First-principles data

Compound, Space group, System, Theory, Remark, Result
monoclinic ZrO2, P21/c, "interstitial F next to interstitial H, in its lowest form at each charge", r2SCAN meta-GGA, not checked against measurements, transition level above valence band (+1/0) 0.37 eV; pressure coefficient of the transition level's height above the valence band (+1/0) 28 meV/GPa; pressure coefficient of the transition level's depth below the conduction band (+1/0) -28 meV/GPa
4H-SiC, -, "complex formed by B at the C position and the H interstitial, in its lowest form at each charge", HSE06 hybrid DFT, the pair may not be bound; its two charges lie on unlike sites or axes; not checked against measurements, transition level above valence band (0/-2) 2.86 eV; pressure coefficient of the transition level's height above the valence band (0/-2) 6 meV/GPa; pressure coefficient of the transition level's depth below the conduction band (0/-2) -4 meV/GPa
S-site Co in free-standing 2H-WS2 single layer, -, -, r2SCAN+rVV10, such values missed their lab check, transition level above valence band (+1/0) 0.42 eV; transition level below conduction band (+1/0) 1.55 eV; transition level relative to the vacuum level (+1/0) -5.53 eV; transition level above valence band (0/-1) 1.88 eV; transition level below conduction band (0/-1) 0.09 eV; transition level relative to the vacuum level (0/-1) -4.07 eV
diamond (C), -, substitutional La impurity, r2SCAN with HSE06 band edges, not converged with the cell's size; less sure for a partly filled d or f shell; a charge may not be stable; an unsure finite-size correction; the host's gap may be too narrow; this method missed its lab check, transition level above valence band (+2/+1) 0.19 eV; transition level below conduction band (+2/+1) 5.11 eV
AlN, -, "Cd at the Al position, net spin 1 μB at charge 0 and 0 μB at charge -1", r2SCAN meta-GGA, this method missed its lab check, transition level above valence band (0/-1) 0.63 eV; transition level below conduction band (0/-1) 4.27 eV
hexagonal BN, -, Pt interstitial, HSE06 hybrid DFT, "a lower state may be missing; spin-orbit coupling matters here, and is left out; less sure for a partly filled d or f shell; the host's gap may be too narrow; this method missed its lab check", transition level above valence band (+1/0) 1.31 eV; transition level below conduction band (+1/0) 4.21 eV; transition level above valence band (0/-2) 4.47 eV; transition level below conduction band (0/-2) 1.05 eV
alpha-Ga2O3, R-3c, interstitial Mg, HSE06 + a hydrogenic model with r2SCAN's band mass, a lower state may be missing; the host's gap may be too narrow; this method missed its lab check, transition level above valence band (+2/+1) 4.57 eV; transition level below conduction band (+2/+1) 0.07 eV; transition level above valence band (+1/0) 4.62 eV; transition level below conduction band (+1/0) 0.02 eV
Re on W's site beside O on Se's site in free-standing monolayer 2H-WSe2, -, -, r2SCAN+rVV10, such values missed their lab check, transition level above valence band (+1/0) 0.90 eV; transition level below conduction band (+1/0) 0.80 eV; transition level relative to the vacuum level (+1/0) -4.44 eV; transition level above valence band (0/-1) 1.78 eV; transition level below conduction band (0/-1) -0.08 eV; transition level relative to the vacuum level (0/-1) -3.56 eV